[DFT-PBE] HfSTe, two-dimensional crystal, +2.4% in-plane biaxial strain: electron affinity χ = 4.57 eV